[PBEsol] spinel V₃O₄: DOS near EF (about ±0.4 eV) = 0.860 states/eV per atom, spin polarisation near the Fermi level = 35.75 %, largest atomic spin magnetic moment = 1.569 μB
[HSE06@PBE] lucabindiite (KAs₄O₆Cl): calculated band gap = 4.39 eV